Calculated properties

When a sulfur-on-oxygen substitution (site 7 of 7) in La2Zr2GeO9 (#12) (substitution level 1/18) is calculated with DSH+SOC, the theoretical width of the largest electronic gap close to E_F is 6.078 eV and the theoretical gap between the highest occupied and lowest unoccupied levels is 6.078 eV.